We ran r2SCAN ΔSCF on a metal with a share of the trapped electrons at interstitial H (charge -1; with two electrons trapped on metals) in amorphous In-Ga-Zn oxide (In:Ga:Zn = 2:2:1) (remark: not checked against measurements; a learned potential made the glass; without the cell's charged background, about 0.2 eV higher per unit of positive charge; some sites may ionize in a larger cell; some sites aren't minima in HSE06; some sites include a lasting rearrangement of the glass; most sites are probably less stable than at charge +1) and found that its mean Ga 2p core-level binding-energy shift over 10 Ga sites (relative to the Ga mean in the defect-free film) is -0.57 eV, its lowest shift in Ga 2p core-electron binding energy (ΔCEBE) among 10 gallium sites, measured from the gallium mean in the defect-free film is -0.79 eV, its Ga 2p chemical shift with respect to the average Ga 2p binding energy in the defect-free film, highest of 10 sites where that atom is gallium is -0.41 eV, its mean In 3d core-level binding-energy shift over 39 In sites (relative to the In mean in the defect-free film) is -0.39 eV, its lowest shift in In 3d core-electron binding energy (ΔCEBE) among 39 indium sites, measured from the indium mean in the defect-free film is -0.88 eV and its In 3d chemical shift with respect to the average In 3d binding energy in the defect-free film, highest of 39 sites where that atom is indium is 0.04 eV.
We ran PBEsol on HSE06 geometries on an interstitial Ir atom in alpha-quartz O2Si (P3221, #154) (charge +1, spin 1, about C2 symmetry, nucleus: Ir with 2 O at 2.08 Å, part of the defect and with the most spin) (remark: transition-metal guests' couplings missed their lab check; much of the isotropic part may be the PAW potential's error; the PAW potential made test molecules' isotropic parts too large; the orbital term is left out, and may be large; the isotropic part lacks core polarization) and found that its isotropic ¹⁹³Ir hyperfine coupling a is 464 MHz.
We ran HSE06 on r2SCAN+rVV10 geometries on an isolated slab with 2 metal-atom layers built from bulk ferroelectric Pca21 ZrO2 in the (001) orientation ([001] polar axis, two-sided H2O adsorption, 2 per side per 27 Å² cell, sides defined by the as-cut polarization) (remark: the same calculation in r2SCAN+rVV10 missed its lab check; the film left that phase as it relaxed, and what it became depends on the search; rough, as the bare film leaves this phase) and found that its average adsorption energy E_ads per H2O molecule, referenced to the clean slab (negative if favourable) is -1.073 eV.
We ran r2SCAN-D4/SMD//B3LYP-D4 with 12 explicit outer waters on the ligand exchange reaction [Ga(H2O)6]³⁺ + C3H3N2⁻ → [Ga(C3H4N2)(OH)(H2O)4]²⁺ + H2O in water (ligand, in any protonation state: imidazole) (remark: the same calculation in ωB97M-V/SMD missed its lab check; the method's mean absolute error on like measurements is 1.9 log units) and found that its log K for binding at 25 °C is 17.0.